Task: estimate the r2SCAN on r2SCAN+rVV10 geometries result for a surface Ir atom (bonded to 9 Ir, and to Br of the adsorbate; level with the adsorbate-free surface's top heavy atom; one of 3 alike) beside adsorbed atomic Br on clean Ir(111) (surface concentration Γ = 0.98 nm⁻²).
Answer: ground-state partial charge on Ir from Bader analysis 0.00 e and QTAIM charge of Ir in the presence of the core hole, including the hole's charge -0.15 e